Computed values

When ZrAgAl (P-6m2) is calculated with HSE06, the elastic constant C13 is 79.91 GPa, the elastic constant C33 is 160.5 GPa, the elastic constant C44 is 68.41 GPa, the Poisson's ratio (Hill average) is 0.264, the longitudinal speed of sound in a polycrystal is 5.455 km/s and the transverse speed of sound in a polycrystal is 3.090 km/s.